Computed values

| Formula | Case | Method | Remark | log10 of the reactive sticking coefficient at 300 °C, neglecting site blocking by the layer |
|---|---|---|---|---|
| bond scission in HCOOH* to give HCO* and OH* on Mo(110) with a pre-existing CH2CHCHCH2 adlayer of density 1.8 nm⁻² | 1.12 nm² cell | harmonic transition-state theory on optB88-vdW//rev-vdW-DF2 | the same calculation in rev-vdW-DF2 missed its lab check on clean surfaces' barriers; the layer has a lower arrangement that the search missed; any barrier to entering the layer is left out | 0.0 |
| reaction Ru(cymene)(tmm)* → Ru(cyclo[C(CH(CH3)2)CHCHC(CH2)CHCH])(tmm)* + H* on Ru(0001) precovered with 7.5 NH per nm² | 1.59 nm² cell, cymene: p-cymene, tmm: trimethylenemethane | harmonic transition-state theory on r²SCAN+rVV10//rev-vdW-DF2 | the same calculation in rev-vdW-DF2 missed its lab check on clean surfaces' barriers; the layer has a lower arrangement that the search missed; any barrier to entering the layer is left out; may be too fast, as any rise to the separated fragments isn't counted | 0.0 |
| reaction Rh(CH2CHCHCH2)(Cp)* → Rh(Cp)* + CH2CHCHCH2* on Rh(211) precovered with 1.7 (Cp) per nm² | 1.78 nm² cell | harmonic transition-state theory on RPBE//rev-vdW-DF2 | the layer rearranges into a higher form than its reference, and a lower one may exist; the search may have missed a lower arrangement of the layer; may be too fast, as any rise to the separated fragments isn't counted | -13.2 |
| reaction SiH3CH3* → CH3* + SiH3* on Si-terminated NbSi2(10-12) precovered with 7.8 CH3 per nm² | 1.53 nm² cell | harmonic transition-state theory on optB88-vdW//rev-vdW-DF2 | the same calculation in rev-vdW-DF2 missed its lab check on clean surfaces' barriers; the barrier may be far too high, as the path may not begin at the reactant's lowest pose; the surface itself rearranges; the layer rearranges into a higher form than its reference, and a lower one may exist; may include a further rebuilding of the surface; only an estimate, as no saddle converged | -17.2 |
| the reaction Ir(MeCp)(cod)* → Ir(MeCp)* + cod* on Ir(211) precovered with 5.5 H per nm² | 1.82 nm² cell, cod: 1,5-cyclooctadiene | harmonic transition-state theory on optB88-vdW//rev-vdW-DF2 | the same calculation in rev-vdW-DF2 missed its lab check on clean surfaces' barriers; the barrier may be far too high, as the path may not begin at the reactant's lowest pose; a lower path may have been missed; any barrier to entering the layer is left out; may be too fast, as any rise to the separated fragments isn't counted | 0.0 |
| reaction Ti(N(CH3)2)2Cl2* → Ti(CH3NCH2)(N(CH3)2)Cl2* + H* on Si-terminated C54-TiSi2(111) precovered with 8.8 Cl per nm² | 1.36 nm² cell | harmonic transition-state theory on optB88-vdW//rev-vdW-DF2 | the same calculation in rev-vdW-DF2 missed its lab check on clean surfaces' barriers; the barrier may be too high, as the path starts above the reactants' lowest state; the surface itself rearranges; counts from the reactant's rearranged layer; the top may be too high, as its layer is in a higher form than the reactant's; the search may have missed a lower arrangement of the layer; may include a further rebuilding of the surface; may be too fast, as any rise to the separated fragments isn't counted | -11.0 |
| cleavage of SiH3CH3* into SiH2CH3* and H* on NiSi(111) with Ni/Si termination and 1.9 preadsorbed EtCp per nm² | 1.54 nm² cell | harmonic transition-state theory on RPBE//rev-vdW-DF2 | any barrier to entering the layer is left out; no saddle was found on the path | -6.6 |
| the reaction SiH3N(CH3)2* → SiH2N(CH3)2* + H* on Si-terminated MnP-type RhSi(011) (axes b < a < c) precovered with 3.8 PF3 per nm² | 1.58 nm² cell | harmonic transition-state theory on RPBE//rev-vdW-DF2 | the layer rearranges into a higher form than its reference, and a lower one may exist; may be too fast, as any rise to the separated fragments isn't counted | -15.6 |